First-principles data

| crystal | space group | method | result |
|---|---|---|---|
| InBNP | P3m1 | r2SCAN+rVV10 | average DOS within approximately ±0.2 eV of the Fermi level 0.339 states/eV per atom |
| SnAuScLi | F-43m, cubic | LDA | ΔEf -0.60 eV atom⁻¹ |
| LaMg3 | Fm-3m, cubic | PBE | average DOS within approximately ±0.2 eV of the Fermi level 0.518 states/eV per atom; average Fermi velocity 5.426 10⁵ m/s |
| AlIn5N6 | P31m, trigonal | GFN1-xTB (tight binding) | average volume per atom 16.5 Å³/atom |
| WSSe | R3m, rhombohedral | PET-MAD-S 1.6+D3(BJ) (machine-learned potential) | average volume per atom 19.1 Å³/atom |
| BaB2ZrO6 | R-3, rhombohedral | LDA | theoretical minimum vertical band gap 4.291 eV |
| Sn2HfGeO8 | Pmmm, orthorhombic | PBEsol | softest optical mode frequency at q = 0 (negative if unstable) 71.78 cm⁻¹ |
| MgAg6O4 | P63mc, hexagonal | PBE | theoretical VBM–CBM gap 0.00 eV |